DFT-r2SCAN predicts that V_Co^× (next to 8 Co and 4 Cr) in Co3Cr [P4/mmm, #123] (Co-rich environment, 32 atoms per supercell) has an E_form of 1.96 eV.